Within mBEEF, a (010)-oriented slab of Fe$_2$CoPt$_3$ (approximately 11 Å in thickness, {110}-oriented in the parent tetragonal frame, ruthenium in place of the outermost iron) is found to have an average DOS within approximately ±0.2 eV of the Fermi level of 0.676 states/eV per atom, a spin polarization ratio near the Fermi energy of -29.65 % and a maximum site-projected spin moment of 3.300 Bohr magnetons.
A neutral interstitial nitrogen atom in Au$_2$AgZn (space group No. 123) (32 atoms/cell) was studied in AM05, where its average DOS within approximately ±0.4 eV of the Fermi level equals 0.236 states/eV per atom.
Cs$_2$SnCl$_2$I$_2$ (space group No. 139) was studied in PBEsol, where its V/N equals 41.2 Å³ per atom.
GeSi$_{13}$ (space group No. 8) was studied in r2SCAN, where its E$_f$ equals 0.00 eV per atom.
a KAgInCl$_6$(100) slab (space group No. 5) (10.4 Å slab) was studied in PBEsol, where its WF equals 6.41 eV.
Within SOGGA, a Ba$_4$SSe$_3$(11$\bar{2}$0) slab (space group No. 166) (6.9 Å slab) is found to have a computed direct band gap of 1.110 eV.
Within HSE06, GeP$_2$ (space group No. 205) is found to have a computed bandgap energy of 0.00 eV.
Within PBEsol, ScPtCu (space group I4mm) is found to have a V/N of 15.6 Å³ per atom.
Zr$_2$CrWTa$_4$C$_8$ (space group No. 2) was studied in HSE06, where its average DOS within approximately ±0.4 eV of the Fermi level equals 0.236 states/eV per atom, its spin polarization ratio near the Fermi energy equals -6.91 %, its maximum site-projected spin moment equals 2.574 Bohr magnetons and its energy relative to the composition-weighted average of ZrCrTa$_2$C$_4$ and ZrWTa$_2$C$_4$ in their C2/m forms equals -6.201 meV atom⁻¹.
Indium at the manganese position (site 2 of 3) in CsMnCl$_3$ (space group No. 160) (1 in every 6 substituted) was studied in HSE06, where its computed largest energy gap near the Fermi level equals 1.477 eV, its computed energy gap between occupied and unoccupied states equals 0.600 eV, its M$_{tot}$ per cell equals 5.999 Bohr magnetons and its maximum site-projected spin moment equals 4.541 Bohr magnetons.
Within rev-vdW-DF2, a neutral vacant copper site (next to 8 Al and 2 Ru) in RuIrCu$_2$Al$_8$ (space group No. 21) (36 atoms/cell) is found to have an average DOS within approximately ±0.4 eV of the Fermi level of 0.382 states/eV per atom.
Within PET-OMat-S (machine-learned potential), Fe$_{13}$Co$_2$Pt (space group No. 123) is found to have an elastic stiffness coefficient c$_{44}$ of 109.1 GPa and a VRH Poisson's ratio of 0.283.
a Cd$_2$HgSSe$_2$(100) slab (space group No. 119) (8.5 Å slab) was studied in PBEsol+D3, where its surface formation energy equals 0.49 J/m2.
Within PET-OMat-S (machine-learned potential), Fe3Co3Ni (space group I4mm) is found to have a bulk modulus B$_0$ of 166 GPa.
Within r2SCAN, nitrogen at the oxygen position in orthorhombic antiperovskite Ba$_3$SiO (1 in every 8 substituted) is found to have an energy of substitution of 4.37 eV.
Within PET-OMat-S (machine-learned potential), zinc at the copper position in Hf$_4$PdCu (space group No. 65) (1 in every 6 substituted) is found to have an energy of substitution of -0.12 eV.